DFT results

With hybrid DFT (HSE06), we obtain for a substitutional Ge impurity at the Ga site (Ge_Ga) in GaIr₃Y₂ in R-3m (1 in 4) a substitution energy of -0.08 eV. Calculations on an isolated sheet of AuCoF₆ in P-1 (1 layer) with rVV10 yield an ionization energy of 8.24 eV. Calculations on a neutral Na vacancy in RbNa2Au3Bi2 in R-3m (32-atom cell, from the pure elements) with hybrid DFT (HSE06) (remark: doubtful: it includes the strain energy of another functional's geometry) yield a formation energy of 1.53 eV. With DFT (r2SCAN), we obtain for neutral Ti on the W site (Ti_W) in Ti₂W in I4/mmm (27-atom cell, Ti-rich) a formation energy of 0.01 eV. With MACE-MPA-0 (machine-learned potential), we obtain for MoTaW in Fmm2 a formation energy of -0.09 eV/atom. With optB88-vdW, we obtain for the (11-20) surface of AuNSr₂ in R3m (3.8 Å film) a calculated band gap of 0.88 eV. Calculations on a sheet of 1T-TaS2 in P-3m1 (2 layers) with rev-vdW-DF2 yield a density of states within about 0.2 eV of the Fermi level of 0.522 states/eV per atom. With DFT-LDA, we obtain for the (11-20) surface of CaMn₂Sb₂ in P-3m1 (8.3 Å film) (remark: not the ground state; doubtful: it includes the strain energy of another functional's geometry) a surface energy of 0.93 J/m2. With hybrid DFT (HSE06), we obtain for LiBaBi in P4/nmm a lattice constant a of 5.027 Å, a lattice constant c of 7.712 Å, a density of 6.020 g/cm³, a mean distance to the nearest neighbour of 3.156 Å and a mean distance from Bi to its 4 nearest neighbours of 2.994 Å. Calculations on a neutral P vacancy defect (Vac_P) (site 4 of 4) in Al₂InP₃ in R3 (48-atom cell, from the pure elements) with DFT (PBEsol) yield a formation energy of 3.73 eV. Calculations on a neutral Cu vacancy defect (Vac_Cu) in CuIn₂ in I4₁/acd (24-atom cell) with DFT (r2SCAN) yield a mean outward shift of the defect site's first shell of neighbours of -0.044 Å and a largest shift of a host atom of 0.101 Å. With AM05, we obtain for a neutral Ba vacancy defect (Vac_Ba) (next to 3 S and 3 Se) in ordered BaS₀.₂₅Se₀.₇₅ in R-3m (32-atom cell) (remark: doubtful: the moment doesn't fit the electron count, so bands are partly filled on this k-mesh) a calculated widest gap near the Fermi level of 2.142 eV and a calculated gap between filled and empty levels of 0.000 eV. With PBEsol+DMFT, we obtain for neutral Ga on the Ni site (Ga_Ni) in AlGaNiO₄ in Imma (28-atom cell) (remark: not the ground state) a largest lasting moment of a d shell in the paramagnet of 1.889 μB and a largest instantaneous moment of a d shell of 1.923 μB. Calculations on the (110) surface of Co3Ga2 in P4/mmm (7.9 Å film) with DFT (r2SCAN) yield a calculated band gap of 0.00 eV. Calculations on a neutral Ca interstitial (Caᵢ) in CaINSr in R3m (28-atom cell, from the pure elements) with r2SCAN+rVV10 yield a formation energy of 4.38 eV. Calculations on HgTi in P4/mmm with PBEsol+DMFT yield a largest lasting moment of a d shell in the paramagnet of 0.693 μB, a largest instantaneous moment of a d shell of 1.829 μB and a mass enhancement of the quasiparticles of 1.749.